Calculated properties

Formula & Symmetry & System & Functional & Remark & Result \\
\hline
NbSe$_{5}$Te$_{3}$W$_{3}$ & P3m1 & Br$_{Se}$ (site 3 of 5), site fraction 1/15 & r2SCAN & - & average DOS within approximately ±0.4 eV of the Fermi level 0.408 states/eV per atom \\
Ag$_{7}$Au$_{2}$ & P$\bar{3}$1m & - & PBEsol & - & bulk modulus B$_{0}$ 131 GPa \\
CGa$_{2}$Ti$_{6}$ & P$\bar{6}$2m & neutral C$_{Ga}$, calculated in a cell of 27 atoms & r2SCAN & - & mean radial displacement of the defect's first coordination shell (positive outward) -0.177 Å; maximum host-atom displacement 0.260 Å \\
BeHg$_{3}$S$_{2}$Te$_{2}$ & Amm2 & - & mBEEF & - & formation energy from the elements -0.2 eV/atom \\
hexagonal Ti4AuSbN2 & P-6m2 & neutral antimony monovacancy (V_Sb), 32-atom cell & vdW-DF-cx & - & average DOS within approximately ±0.4 eV of the Fermi level 0.692 states/eV per atom \\
Cu$_{6}$InSn & P$\bar{6}$m2 & - & r2SCAN & - & average DOS within approximately ±0.4 eV of the Fermi level 0.280 states/eV per atom \\
Mo$_{3}$NbSSe$_{7}$ & P3m1 & Sb$_{S}$, site fraction 1/4 & HSE06 & - & average DOS within approximately ±0.4 eV of the Fermi level 0.241 states/eV per atom \\
As$_{3}$Ga$_{3}$InP & P3m1 & Te$_{P}$, site fraction 1/4 & HSE06 & doubtful & energy of substitution 0.9 eV \\
CoFe$_{5}$Pd$_{2}$Pt$_{2}$ & Pmm2 & - & r2SCAN & - & net magnetization 1.9 μB per atom \\
MoV$_{4}$ & - & slab model of the (0001) surface, ≈9-Å-thick layer, film plane {111} in the underlying cubic frame, outermost V exchanged for Ta & LDA & - & WF 3.7 eV \\
Cd$_{2}$Hg$_{8}$S$_{3}$SeTe$_{6}$ & Pm & - & Stillinger-Weber (force field) & - & G$_{H}$ 17.59 GPa; aggregate Young's modulus Y (VRH) 47.12 GPa; maximum phonon frequency at Γ (simulation cell) 320.1 cm^-1; enthalpy of mixing ΔH$_{mix}$ from the R3m end members CdHg$_{4}$Se$_{2}$Te$_{3}$ and CdHg$_{4}$S$_{2}$Te$_{3}$ 0.190 meV/atom; ν$_{H}$ 0.340; longitudinal acoustic velocity (polycrystalline average) 3.091 km/s \\
Al$_{4}$Cr$_{2}$Zr & I4/mmm & - & r2SCAN-L & - & average DOS within approximately ±0.2 eV of the Fermi level 0.759 states/eV per atom \\
(010) Mg$_{2}$RaS$_{3}$ surface & Immm & t$_{film}$ = 13.0 Å & r2SCAN+D4 & - & ionization potential (IP) 4.9 eV \\
GaHf$_{2}$Ni$_{2}$Sb & I$\bar{4}$2d & - & HSE06 & - & crystallographic density D$_{x}$ 10.54 g/cc; mean distance to the closest neighbouring atom 2.542 Å; lattice parameter a 5.945 Å; unit-cell parameter c 11.87 Å; average distance from Hf to its 10 nearest neighbors 2.813 Å \\
Ca2PtPdSn4 & Amm2 & neutral Pt vacancy, 32-atom cell, from the pure elements & PET-OMAD-S (machine-learned potential) & - & E$_{f}$ 2.0 eV \\
LaAuAl & Imm2 & neutral La vacancy (12-fold site), 24-atom cell & PBEsol & - & average DOS within approximately ±0.4 eV of the Fermi level 0.670 states/eV per atom \\